Calculated properties

According to r2SCAN, an H atom (neighbours Ga at 1.67 Å (which has 3 O), Zn at 1.89 Å (3 O); nearest O at 2.70 and 2.76 Å) at an O vacancy holding one H (charge +1; as H on metal; the missing O was bonded to 1 In, 2 Ga and 1 Zn; nearest metals Ga at 2.0 Å, Ga at 2.0 Å, Zn at 2.1 Å, In at 2.4 Å and Zn at 3.7 Å) in low-density non-crystalline InGaZnO4 (mass density 5.24 g/cm³) (remark: such values missed their lab check, which had only other elements; a learned potential made the glass; the structure isn't a minimum in HSE06) has a ²H QCC (C_Q) of 0.062 MHz and a quadrupolar asymmetry parameter η_Q of 0.10.